{"compound": "Ge(100)-2×1 with both atoms of every dimer capped by a single H", "system": "reaction Ge-H* + HfCl4 → Ge-Cl* + HfHCl3 (ligand's swap with surface hydrogen), in-plane supercell area 1.28 nm²", "method": "r2SCAN+rVV10", "bond distance of the new Ge-Cl bond in the product state [Å]": 2.19}